Simulation summary

CdGeN₂ in R3m; PBE; density of states within about 0.2 eV of the Fermi energy 0.128 states/eV per atom
TiMoN₂ in P6₃/mmc, (112̄0) surface plane, 7.2 Å film; PBE; density of states within about 0.2 eV of the Fermi energy 0.583 states/eV per atom
CoNiCuSn in P2₁/m, (010) surface plane, 4.3 Å film; r²SCAN; density of states within about 0.2 eV of the Fermi energy 0.694 states/eV per atom; spin polarization around the Fermi energy -11.68 %; maximum spin magnetic moment on a single atom 1.930 Bohr magnetons
Fe₂C in Pnnm, (001) surface plane, 4.2 Å film; PBE; density of states within about 0.2 eV of the Fermi energy 0.888 states/eV per atom; spin polarization around the Fermi energy -67.58 %; maximum spin magnetic moment on a single atom 2.305 Bohr magnetons
CaHfIrZn in F4̄3m, (110) surface plane, 4.7 Å film; PBEsol; density of states within about 0.2 eV of the Fermi energy 1.123 states/eV per atom
TiMoGe₂Si₂ in C2; PBEsol; density of states within about 0.2 eV of the Fermi energy 0.463 states/eV per atom
HfSiTe in P4/nmm, (100) surface plane, 9.1 Å film; r²SCAN; density of states within about 0.2 eV of the Fermi energy 0.515 states/eV per atom
D022 TaAl₃ in I4/mmm, (100) surface plane, 5.8 Å film; PBE; density of states within about 0.2 eV of the Fermi energy 0.603 states/eV per atom
3R-NbSe₂ in R3m; LDA (remark: doubtful: the k-mesh, or the interpolation on it, may be too coarse); density of states within about 0.2 eV of the Fermi energy 0.869 states/eV per atom
α-SnO; LDA; density of states within about 0.2 eV of the Fermi energy 0.064 states/eV per atom
LaY2 in P-6m2, (11-20) surface, 5.4 Å film; PBEsol; density of states within about 0.2 eV of the Fermi energy 2.030 states/eV per atom
MoNi, slab cut parallel to the (110) plane, about 11 Å thick ({100} on the underlying cubic axes), with Ag for the outermost Ni; PBE; density of states within about 0.2 eV of the Fermi energy 0.767 states/eV per atom
Al₂Cu in Pmmm, (110) surface plane, 8.7 Å film; AM05; density of states within about 0.2 eV of the Fermi energy 0.408 states/eV per atom
NiZnSn2 in P-3m1, (10-10) surface, 14.4 Å film; LDA; density of states within about 0.2 eV of the Fermi energy 0.436 states/eV per atom
ZrTiN2 in R-3m, (11-20) surface, 7.8 Å film; PBEsol (remark: doubtful); density of states within about 0.2 eV of the Fermi energy 0.471 states/eV per atom
RbMnTe₂ in I4̄m2; PBEsol; density of states within about 0.2 eV of the Fermi energy 0.398 states/eV per atom; average electron speed at the Fermi level 3.922 10⁵ m/s; spin polarization around the Fermi energy 100 %; maximum spin magnetic moment on a single atom 3.756 Bohr magnetons